First-principles data

[vdW-DF2] SF4 adsorbed on Ru(0001), with a quarter layer of O in hcp hollows (2×2), coverage 0.99 per nm², reacted: split into SF3 (on Ru) and F (on Ru), 1 S-F bond opened (remark: not checked against measurements; other products may be lower): adsorption energy with surface reaction, referenced to the gas-phase molecule (exothermic negative) = -1.05 eV
[GGA-PBEsol] C (carbon) in #227, in tension along [100], other stresses relaxed: σ_true at 15% tensile strain = 133.1 GPa, σ_true at 17.5% tensile strain = 149.6 GPa, σ_true at 20% tensile strain = 164.0 GPa, σ_true at 22.5% tensile strain = 176.6 GPa, σ_true at 25% tensile strain = 187.5 GPa, σ_true at 27.5% tensile strain = 196.6 GPa
[ωB97X-D3(BJ)] gaseous ZnEt2(AsH3)⁺, doublet, cation of: (arsine)diethylzinc: Hirshfeld partial charge on zinc = 0.48 e, least positive Hirshfeld charge on one ethyl ligand = -0.07 e, most positive Hirshfeld charge on one ethyl ligand = 0.19 e, Hirshfeld charge on the arsine ligand = 0.41 e, Zn Hirshfeld spin population = 0.12, lowest Hirshfeld spin population on one ethyl ligand = 0.15
[r²SCAN on r²SCAN+rVV10 geometries] a free-standing (001) film of 6 cation layers cut from monoclinic (P21/c) HfO2, 2×1 cell, bare, doped with 2 La for Hf and 1 O vacancy per 53 Å² cell, dopants in the second cation layer (remark: not checked against measurements): La dissolution energy from hexagonal-phase La₂O₃, with monoclinic HfO₂ as by-product = 0.593 eV per La, change in the vacuum level difference across the slab relative to the undoped slab (surface closer to the dopants minus surface farther away) = -1.09 eV
[transition-state theory on rev-vdW-DF2//r²SCAN+rVV10] amorphous Al₂O₃ with 7.2 OH/nm², Mo(CO)6 adsorbed on a full inhibitor layer of ethanethiol (bound by EtSH + OH* → C2H5S* + H2O; 4.5 per nm²), 1.11 nm² cell, gas at 10 Pa (remark: not checked against measurements; one patch of a glass that a learned potential made; the slab has a lower form; with estimated vibrations): log10 θ_eq of the intact molecule at 250 °C, neglecting reactions = -9.8
[HSE06 on r²SCAN geometries] amorphous phase of InGaZnO₄ (270 K/ps quench), Zn atom (bonded to 4 O; 3.96 Å from the defect) at interstitial H (charge +1; as a hydroxyl; nearest metals Zn at 2.5 Å, Ga at 2.6 Å, In at 2.6 Å, Zn at 2.9 Å and In at 3.1 Å) (remark: such values missed their lab check; a learned potential made the glass; the sign means little, as η is near 1): ⁶⁷Zn quadrupole coupling C_Q (eQV_zz/h) = -27.6 MHz
[ωB97M(2)//PBE0-D3(BJ)] gas-phase reaction RhBr → Rh + Br (remark: not checked against measurements; spin-orbit coupling is treated only roughly; a ground state's spin is unsure): BDE_298 = 330.9 kJ mol⁻¹
[r²SCAN + a Boltzmann size-effect model] SrNi3Ge2 in P63/mmc, (0001) top surface, current along [11-20], single crystal with fully diffuse surfaces (remark: not checked against measurements; its bulk resistivity comes from a calculation that missed its lab check): resistivity of a 5 nm wide square wire at 295 K = 21.7 micro-ohm cm, resistivity of a 10 nm wide square wire at 295 K = 15.0 micro-ohm cm, resistivity of a 20 nm wide square wire at 295 K = 11.5 micro-ohm cm
[B2GP-PLYP-D3(BJ)//ωB97X-D3(BJ)] gaseous InEt2(hmds), name: (bis(trimethylsilyl)amido)diethylindium (INCA-1) (remark: not checked against measurements): IP_vert = 7.93 eV, adiabatic ionization energy = 7.44 eV, adiabatic electron affinity E_ea = 0.60 eV, negative-ion vertical detachment energy = 1.58 eV
[rev-vdW-DF2] the reaction Mo(CO)4* → Mo(CO)3* + CO* on Mo(321) (remark: this method puts whole depositions too far uphill): energy of reaction with all species adsorbed separately = -0.54 eV
[HSE] BN in F-43m, Fe on B's site, in its lowest form at each charge (remark: not checked against measurements): isotropic elastic dipole in charge state -1 with the Fermi level at the VBM (positive for lattice expansion) = 27.0 eV
[ωB97X-D3(BJ)] the reactant complex of the gas-phase oxidative addition Ru(chd)(CO)2 + SiH2Cl2 → RuH(SiHCl2)(chd)(CO)2, singlet; chd: 1,3-cyclohexadiene: scissile Si–H bond distance = 1.47 angstrom, bond order (Mayer) of the Si–H bond broken on going from reactants to products = 0.95, Ru–Si distance (bond formed in the reaction) = 3.29 angstrom, MBO of the Ru–Si bond that forms in the reaction = 0.07, Ru–H distance (bond formed in the reaction) = 3.39 angstrom, MBO of the Ru–H bond that forms in the reaction = 0.00
[transition-state theory on HSE06-D3(BJ)//r²SCAN+rVV10] dehydrated surface of amorphous SiO₂ bearing strained, exposed Si centers and 1.4 free OH groups per square nanometer, aniline adsorbed, 1.45 nm² cell (remark: not checked against measurements; one patch of a glass that a learned potential made; the slab has a lower form): Arrhenius activation energy for molecular desorption (250 °C) = 1.71 eV, common logarithm of k_des in s⁻¹ for the molecularly adsorbed species leaving intact at 150 °C = -1.9, common logarithm of k_des in s⁻¹ for the molecularly adsorbed species leaving intact at 250 °C = 2.0, common logarithm of k_des in s⁻¹ for the molecularly adsorbed species leaving intact at 350 °C = 4.6, common logarithm of k_des in s⁻¹ for the molecularly adsorbed species leaving intact at 450 °C = 6.5
[r²SCAN+rVV10] amorphous HfO₂ with 6.7 OH/nm², reaction Hf(NMe2)4 → HfC8H24N4(H)* (in which the surface's O-H bond parts, with what it took from the surface in brackets; Hf(NMe2)4 = tetrakis(dimethylamido)hafnium) at a full inhibitor layer of bis(dimethylamino)dimethylsilane (bound by SiMe2(NMe2)2 + H* → SiC4H12N* + C2H7N; 1.7 per nm²), less one molecule per cell,, 1.19 nm² cell (remark: not checked against measurements; one patch of a glass that a learned potential made; other bonds change too): transition-state energy referenced to the reactants at infinite separation = -1.51 eV, E_TS(inhibited) − E_TS(uninhibited), each at its best site = 0.94 eV, reaction energy to the adsorbed products, relative to the separated reactants = -3.18 eV
[B2GP-PLYP-D3(BJ)//ωB97X-D3(BJ)] gas-phase dissociative electron attachment e⁻ + TiMeF3 → TiF3 + CH3⁻ (remark: not checked against measurements): thermochemical threshold at 0 K = 2.48 eV
[HSE06 on r²SCAN+rVV10 geometries] polar orthorhombic (Pca21) Hf₀.₅Zr₀.₅O₂ with Gd on 6.25% of the cation sites and compensating vacancies on 1.56% of the O sites, clamped to the polar phase's (111) plane at -2% biaxial strain, in its own lowest orientation, one quasi-random Hf15Zr15Gd2O63 cell (remark: not checked against measurements; 4f levels left out): highest occupied electronic level measured from that of the polar Pca2_1 film, with energies lined up at the anions = 0.00 eV, conduction band minimum relative to that of the polar Pca21 film (aligned at the anions) = 0.00 eV